According to SevenNet-0 (machine-learned potential), Ga2BiSbO8 (Cmmm, orthorhombic) has a formation energy from the elements of -1.41 eV per atom.
According to SCAN, BaZn3Si (I4mm, tetragonal) has a formation energy from the elements of -0.27 eV per atom.